Relaxed structures from a DFT study of MoO2Br2 adsorbed on Mo(321) precovered with 5.4 Si per nm²

They can include metastable forms and reference structures, such as a clean host or a free molecule. Learned potentials proposed many of the starting structures, and made any amorphous part.

A slab (Br2Mo67O2Si6), relaxed in rev-vdW-DF2 with the first 30 atoms held:
77
Lattice="9.9571 0 0 -1.9914 11.1768 0 0 0 25" pbc="T T F"
Mo 0 0 6
Mo 7.966 1.863 6
Mo 5.974 3.726 6
Mo 3.983 5.588 6
Mo 1.991 7.451 6
Mo 0 9.314 6
Mo 2.987 0.532 6.841
Mo 0.996 2.395 6.841
Mo 8.961 4.258 6.841
Mo 6.97 6.121 6.841
Mo 4.978 7.983 6.841
Mo 2.987 9.846 6.841
Mo 5.974 1.065 7.683
Mo 3.983 2.927 7.683
Mo 1.991 4.79 7.683
Mo 0 6.653 7.683
Mo 7.966 8.516 7.683
Mo 5.974 10.379 7.683
Mo 8.961 1.597 8.525
Mo 6.97 3.46 8.525
Mo 4.978 5.322 8.525
Mo 2.987 7.185 8.525
Mo 0.996 9.048 8.525
Mo -0.996 10.911 8.525
Mo 3.983 0.266 9.366
Mo 1.991 2.129 9.366
Mo 0 3.992 9.366
Mo 7.966 5.854 9.366
Mo 5.974 7.717 9.366
Mo 3.983 9.58 9.366
Mo 6.975 0.79 10.198
Mo 4.97 2.655 10.193
Mo 2.984 4.522 10.171
Mo 0.996 6.388 10.188
Mo -0.994 8.257 10.196
Mo 6.981 10.12 10.213
Mo 8.001 3.185 11.012
Mo 0.056 1.329 11.087
Mo 6.027 5.053 11.061
Mo 4.039 6.916 11.06
Mo 2.048 8.781 11.073
Mo 0.062 10.637 11.082
Mo 2.994 1.834 11.945
Mo 1.023 3.711 11.9
Mo -0.957 5.551 11.898
Mo 7.011 7.417 11.891
Mo 5.034 9.272 11.912
Mo 3.03 11.154 11.916
Mo 3.936 4.279 12.621
Mo 7.967 0.555 12.715
Mo 5.964 2.413 12.664
Mo 1.981 6.124 12.661
Mo -0.016 7.98 12.675
Mo 7.974 9.848 12.711
Mo 6.969 4.769 13.536
Mo 1.052 1.053 13.596
Mo 8.975 2.936 13.594
Mo 5.017 6.617 13.609
Mo 3.048 8.492 13.602
Mo 1.061 10.356 13.631
Mo 4.07 1.638 14.324
Mo 8.022 7.142 14.339
Mo 6.038 8.987 14.308
Mo 4.074 10.947 14.311
Mo 2.079 3.509 14.441
Mo 0.051 5.336 14.367
Si 8.785 0.059 15.049
Si 4.85 4.096 14.963
Si 2.934 5.944 14.997
Si 1.011 7.743 14.983
Si -0.964 9.44 15.009
Si 6.674 2.174 15.11
Mo 9.303 2.85 16.045
O 9.592 0.897 16.227
O 7.452 2.569 16.53
Br 8.842 5.421 16.723
Br 1.731 3.016 16.987

A slab (Br2Mo67O2Si6), relaxed in rev-vdW-DF2 with the first 30 atoms held:
77
Lattice="9.9571 0 0 -1.9914 11.1768 0 0 0 25" pbc="T T F"
Mo 0 0 6
Mo 7.966 1.863 6
Mo 5.974 3.726 6
Mo 3.983 5.588 6
Mo 1.991 7.451 6
Mo 0 9.314 6
Mo 2.987 0.532 6.841
Mo 0.996 2.395 6.841
Mo 8.961 4.258 6.841
Mo 6.97 6.121 6.841
Mo 4.978 7.983 6.841
Mo 2.987 9.846 6.841
Mo 5.974 1.065 7.683
Mo 3.983 2.927 7.683
Mo 1.991 4.79 7.683
Mo 0 6.653 7.683
Mo 7.966 8.516 7.683
Mo 5.974 10.379 7.683
Mo 8.961 1.597 8.525
Mo 6.97 3.46 8.525
Mo 4.978 5.322 8.525
Mo 2.987 7.185 8.525
Mo 0.996 9.048 8.525
Mo -0.996 10.911 8.525
Mo 3.983 0.266 9.366
Mo 1.991 2.129 9.366
Mo 0 3.992 9.366
Mo 7.966 5.854 9.366
Mo 5.974 7.717 9.366
Mo 3.983 9.58 9.366
Mo 6.974 0.788 10.194
Mo 4.965 2.654 10.195
Mo 2.987 4.521 10.17
Mo 0.997 6.39 10.185
Mo -0.994 8.262 10.198
Mo 6.982 10.122 10.218
Mo 7.991 3.184 10.999
Mo 0.058 1.326 11.092
Mo 6.027 5.054 11.058
Mo 4.037 6.917 11.055
Mo 2.045 8.782 11.073
Mo 0.054 10.646 11.099
Mo 1.032 3.705 11.896
Mo -0.954 5.562 11.891
Mo 7.013 7.421 11.885
Mo 5.033 9.269 11.909
Mo 3.029 11.154 11.916
Mo 2.994 1.831 11.955
Mo 3.942 4.279 12.627
Mo 7.962 0.559 12.716
Mo 5.963 2.411 12.658
Mo 1.985 6.124 12.658
Mo -0.014 7.981 12.679
Mo 7.971 9.846 12.735
Mo 8.973 2.965 13.529
Mo 6.969 4.768 13.531
Mo 5.02 6.609 13.605
Mo 3.053 8.491 13.592
Mo 1.048 10.366 13.637
Mo 1.002 1.045 13.683
Mo 4.078 1.634 14.333
Mo 6.028 8.96 14.305
Mo 4.057 10.945 14.305
Mo 2.098 3.512 14.425
Mo 0.063 5.338 14.361
Mo 8.016 7.122 14.353
Si 8.759 0.002 15.041
Si 4.881 4.077 14.966
Si 2.951 5.935 14.992
Si 1.043 7.727 14.978
Si -0.929 9.374 15.015
Si 6.753 2.129 15.078
O -0.068 0.948 15.844
Mo 9.379 2.924 15.965
O 7.578 2.453 16.495
Br 8.735 5.468 16.672
Br 1.754 3.087 16.992

A slab (Br2Mo67O2Si6), relaxed in rev-vdW-DF2 with the first 30 atoms held:
77
Lattice="9.9571 0 0 -1.9914 11.1768 0 0 0 25" pbc="T T F"
Mo 0 0 6
Mo 7.966 1.863 6
Mo 5.974 3.726 6
Mo 3.983 5.588 6
Mo 1.991 7.451 6
Mo 0 9.314 6
Mo 2.987 0.532 6.841
Mo 0.996 2.395 6.841
Mo 8.961 4.258 6.841
Mo 6.97 6.121 6.841
Mo 4.978 7.983 6.841
Mo 2.987 9.846 6.841
Mo 5.974 1.065 7.683
Mo 3.983 2.927 7.683
Mo 1.991 4.79 7.683
Mo 0 6.653 7.683
Mo 7.966 8.516 7.683
Mo 5.974 10.379 7.683
Mo 8.961 1.597 8.525
Mo 6.97 3.46 8.525
Mo 4.978 5.322 8.525
Mo 2.987 7.185 8.525
Mo 0.996 9.048 8.525
Mo -0.996 10.911 8.525
Mo 3.983 0.266 9.366
Mo 1.991 2.129 9.366
Mo 0 3.992 9.366
Mo 7.966 5.854 9.366
Mo 5.974 7.717 9.366
Mo 3.983 9.58 9.366
Mo 6.972 0.798 10.18
Mo 4.98 2.669 10.195
Mo 2.986 4.518 10.206
Mo 0.977 6.373 10.175
Mo -0.999 8.25 10.172
Mo 6.975 10.116 10.181
Mo 4.009 6.913 11.04
Mo 0.065 1.325 11.067
Mo 8.031 3.191 11.066
Mo 6.015 5.058 11.077
Mo 2.036 8.776 11.073
Mo 0.066 10.647 11.062
Mo 3.04 1.82 11.918
Mo 1.033 3.696 11.945
Mo -0.972 5.564 11.924
Mo 6.993 7.438 11.901
Mo 5.011 9.263 11.909
Mo 3.039 11.124 11.906
Mo 7.966 0.529 12.642
Mo 5.968 2.402 12.637
Mo -0.019 8.003 12.621
Mo 3.98 4.272 12.741
Mo 1.959 6.155 12.651
Mo 7.961 9.848 12.659
Mo 1.061 1.035 13.618
Mo 8.996 2.894 13.617
Mo 6.979 4.752 13.597
Mo 4.988 6.641 13.568
Mo 1.065 10.335 13.627
Mo 3.073 8.521 13.663
Mo 4.081 1.571 14.309
Mo 2.077 3.468 14.325
Mo 4.092 10.923 14.301
Mo -0.023 5.34 14.369
Mo 8.003 7.222 14.396
Mo 6.091 9.142 14.436
Si 8.911 0.387 14.985
Si 6.855 2.172 15.001
Si 0.856 7.825 14.955
Si -1.054 9.646 14.989
Si 4.922 3.838 15.118
Si 2.59 5.814 15.051
O 3.854 6.928 15.407
Mo 5.887 6.439 15.945
O 5.117 4.759 16.505
Br 8.372 5.833 16.709
Br 5.759 8.715 17.052

A slab (Br2Mo67O2Si6), relaxed in rev-vdW-DF2 with the first 30 atoms held:
77
Lattice="9.9571 0 0 -1.9914 11.1768 0 0 0 25" pbc="T T F"
Mo 0 0 6
Mo 7.966 1.863 6
Mo 5.974 3.726 6
Mo 3.983 5.588 6
Mo 1.991 7.451 6
Mo 0 9.314 6
Mo 2.987 0.532 6.841
Mo 0.996 2.395 6.841
Mo 8.961 4.258 6.841
Mo 6.97 6.121 6.841
Mo 4.978 7.983 6.841
Mo 2.987 9.846 6.841
Mo 5.974 1.065 7.683
Mo 3.983 2.927 7.683
Mo 1.991 4.79 7.683
Mo 0 6.653 7.683
Mo 7.966 8.516 7.683
Mo 5.974 10.379 7.683
Mo 8.961 1.597 8.525
Mo 6.97 3.46 8.525
Mo 4.978 5.322 8.525
Mo 2.987 7.185 8.525
Mo 0.996 9.048 8.525
Mo -0.996 10.911 8.525
Mo 3.983 0.266 9.366
Mo 1.991 2.129 9.366
Mo 0 3.992 9.366
Mo 7.966 5.854 9.366
Mo 5.974 7.717 9.366
Mo 3.983 9.58 9.366
Mo 6.975 0.804 10.18
Mo 4.985 2.669 10.19
Mo 2.981 4.523 10.188
Mo 0.987 6.376 10.19
Mo -0.998 8.242 10.191
Mo 6.976 10.101 10.202
Mo 4.023 6.912 11.04
Mo 0.058 1.319 11.08
Mo 8.026 3.193 11.069
Mo 6.032 5.054 11.066
Mo 2.035 8.775 11.055
Mo 0.051 10.644 11.064
Mo 3.023 1.823 11.896
Mo 1.037 3.697 11.938
Mo -0.968 5.562 11.948
Mo 5.017 9.277 11.895
Mo 3.039 11.152 11.879
Mo 6.994 7.4 11.963
Mo -0.008 7.992 12.64
Mo 7.949 0.544 12.651
Mo 5.958 2.413 12.671
Mo 3.979 4.284 12.676
Mo 1.979 6.142 12.684
Mo 7.937 9.82 12.703
Mo 3.021 8.556 13.52
Mo 1.027 1.012 13.623
Mo 9.011 2.878 13.627
Mo 4.927 6.594 13.569
Mo 1.045 10.35 13.597
Mo 6.988 4.738 13.664
Mo 4.022 1.55 14.261
Mo 2.09 3.476 14.325
Mo 4.061 10.909 14.308
Mo 0.027 5.326 14.39
Mo 5.963 9.129 14.358
Mo 8.086 7.21 14.494
Si 1.003 7.76 14.943
Si 8.884 0.288 15.003
Si 6.921 2.108 15.002
Si -0.956 9.638 15.006
Si 4.83 3.799 15.055
Si 2.717 5.794 15.081
O 4.167 6.487 15.617
O 6.418 7.661 15.676
Mo 6.116 5.743 15.993
Br 8.673 5.556 16.729
Br 5.596 4.547 18.118
